Simulation summary

r2SCAN run on amorphous InGaZnO4 of low density (4.75 g/cm³), O atom (bonded to 1 Ga and 2 Zn; 2.78 Å from the defect) at an O vacancy (charge 0; the missing O was bonded to 1 In and 3 Zn; nearest metals Zn at 1.6 Å, In at 1.6 Å, Zn at 2.3 Å, Zn at 3.0 Å and Zn at 3.1 Å) (remark: not checked against measurements; a learned potential made the glass; includes a lasting rearrangement of the glass; with the core hole its sign may differ) finished: ΔEB(O 1s, initial state) with respect to the pristine-film O average = 0.12 eV, O 1s binding energy shift in the initial-state approximation, relative to the same atom without the defect = 0.34 eV